r²SCAN+rVV10 run on Ba5Sb2AsO (space group Cmc2_1, orthorhombic) finished: NN Ba–O separation = 2.56 angstrom, NN Ba–As separation = 3.29 angstrom, NN Sb–As separation = 3.32 angstrom, NN Ba–Sb separation = 3.42 angstrom
DFT-r2SCAN run on Zn2Rh7Y3 (space group R-3m, rhombohedral) finished: NN Rh–Zn separation = 2.55 angstrom, first-neighbor distance r(Rh–Rh) = 2.60 angstrom, NN Y–Rh separation = 3.03 angstrom, NN Y–Zn separation = 3.09 angstrom
DFT-r2SCAN run on ErMoB4 (space group Pbam) finished: first-neighbor distance r(B–B) = 1.75 angstrom, NN Mo–B separation = 2.35 angstrom, NN Er–B separation = 2.65 angstrom
DFT-r2SCAN run on Zn2Ni3Sc2 (space group R-3m, rhombohedral) finished: NN Ni–Zn separation = 2.36 angstrom, NN Sc–Ni separation = 2.52 angstrom
r²SCAN+rVV10 run on Pu3Rb4SbTe8 (space group R-3m, rhombohedral) finished: NN Sb–Te separation = 3.11 angstrom, NN Pu–Te separation = 3.16 angstrom, NN Rb–Te separation = 3.62 angstrom
DFT-r2SCAN run on FeNiIr (space group Imm2) finished: NN Fe–Ir separation = 2.58 angstrom, NN Ni–Ir separation = 2.58 angstrom
DFT-r2SCAN run on TbRh2Si2 (space group I4/mmm) finished: NN Rh–Si separation = 2.39 angstrom, NN Tb–Si separation = 3.11 angstrom
r²SCAN+rVV10 run on Sr6Sb2AsS (space group P2_1/c, monoclinic) finished: NN Sr–S separation = 2.94 angstrom, NN Sr–As separation = 2.98 angstrom, NN Sr–Sb separation = 3.31 angstrom
DFT-r2SCAN run on Al4In3MgBa2 (space group P-4m2, tetragonal) finished: NN In–Al separation = 2.76 angstrom, NN Mg–Al separation = 2.86 angstrom, NN Ba–In separation = 3.61 angstrom
r²SCAN+U run on Al2PuCmO6 (space group Cm) finished: NN Al–O separation = 1.89 angstrom, Cm–O nearest-neighbor distance = 2.39 angstrom, NN Pu–O separation = 2.40 angstrom
DFT-r2SCAN run on Ag2PSe4 (space group Cmcm, orthorhombic) finished: NN P–Se separation = 2.16 angstrom, NN Ag–Se separation = 2.64 angstrom
r²SCAN+rVV10 run on YbFrSe2 (space group R-3m, rhombohedral) finished: NN Yb–Se separation = 2.86 angstrom, NN Fr–Se separation = 3.63 angstrom
DFT-r2SCAN run on RhSr2 (space group Pnma, orthorhombic) finished: NN Sr–Rh separation = 3.07 angstrom
DFT-r2SCAN run on ScMg2Pd3 (space group P4/mmm) finished: NN Mg–Pd separation = 2.75 angstrom, NN Sc–Pd separation = 2.80 angstrom
r²SCAN+rVV10 run on BiAuO3 (space group Pnma) finished: NN Au–O separation = 1.99 angstrom, NN Bi–O separation = 2.33 angstrom
r²SCAN+rVV10 run on AgCs4Sb2Cl12 (space group R-3m, rhombohedral) finished: NN Sb–Cl separation = 2.51 angstrom, NN Ag–Cl separation = 2.61 angstrom, NN Cs–Cl separation = 3.67 angstrom
DFT-r2SCAN run on CuAgRbF6 (space group C2, monoclinic) finished: NN Cu–F separation = 1.85 angstrom, NN Ag–F separation = 2.12 angstrom, NN Rb–F separation = 2.77 angstrom
DFT-r2SCAN run on CuPtZrHf (space group Amm2, orthorhombic) finished: NN Pt–Cu separation = 2.71 angstrom, NN Zr–Cu separation = 2.76 angstrom, NN Hf–Pt separation = 2.77 angstrom
r²SCAN+rVV10 run on IrNi5Se12 (space group C2/m, monoclinic) finished: NN Ni–Se separation = 2.37 angstrom, NN Ir–Se separation = 2.47 angstrom
DFT-r2SCAN run on PtIrMgSc (space group F-43m, cubic) finished: NN Mg–Ir separation = 2.75 angstrom, NN Sc–Ir separation = 2.75 angstrom, NN Sc–Pt separation = 2.75 angstrom
DFT-r2SCAN run on Ga2Pt3Y (space group P6/mmm, hexagonal) finished: NN Pt–Ga separation = 2.55 angstrom, NN Y–Ga separation = 3.18 angstrom
DFT-r2SCAN run on Al5CuV6 (space group Immm, orthorhombic) finished: NN Cu–Al separation = 2.54 angstrom, NN V–Al separation = 2.65 angstrom, first-neighbor distance r(V–V) = 2.65 angstrom
r²SCAN+rVV10 run on Sn2Cs3I5Cl2 (space group I4/mmm, tetragonal) finished: NN Sn–Cl separation = 2.68 angstrom, NN Sn–I separation = 3.10 angstrom, NN Cs–Cl separation = 3.34 angstrom, NN Cs–I separation = 3.92 angstrom
DFT-r2SCAN run on ZrLiCsS3 (space group Cmcm, orthorhombic) finished: NN Li–S separation = 2.33 angstrom, NN Zr–S separation = 2.60 angstrom, NN Cs–S separation = 3.51 angstrom
DFT-r2SCAN run on SnNi2Y (space group P6_3/mmc, hexagonal) finished: NN Ni–Sn separation = 2.58 angstrom, NN Y–Ni separation = 2.86 angstrom
r²SCAN+U run on NiV3P6O24 (space group P1, triclinic) finished: NN P–O separation = 1.48 angstrom, NN V–O separation = 1.80 angstrom, NN Ni–O separation = 1.89 angstrom
r²SCAN+rVV10 run on Na5ICl4 (space group I4/m, tetragonal) finished: NN Na–Cl separation = 2.71 angstrom, NN Na–I separation = 2.90 angstrom
r²SCAN+rVV10 run on ZnTlSbSe3 (space group P2_1/m, monoclinic) finished: NN Zn–Se separation = 2.47 angstrom, NN Sb–Se separation = 2.64 angstrom, NN Tl–Se separation = 3.21 angstrom
r²SCAN+U+rVV10 run on HfCoF6 (space group C2/m, monoclinic) finished: NN Co–F separation = 1.99 angstrom, NN Hf–F separation = 2.00 angstrom
DFT-r2SCAN run on Sn2Mg2Ca (space group P4/nmm, tetragonal) finished: NN Mg–Sn separation = 2.70 angstrom, NN Ca–Sn separation = 3.57 angstrom
r²SCAN+rVV10 run on Ge4Te2SeS (space group Fmm2, orthorhombic) finished: NN Ge–S separation = 2.44 angstrom, NN Ge–Se separation = 2.70 angstrom, NN Ge–Te separation = 2.76 angstrom
r²SCAN+rVV10 run on SmPmK2Se4 (space group P2/m, monoclinic) finished: NN Sm–Se separation = 2.93 angstrom, NN Pm–Se separation = 2.95 angstrom, NN K–Se separation = 3.28 angstrom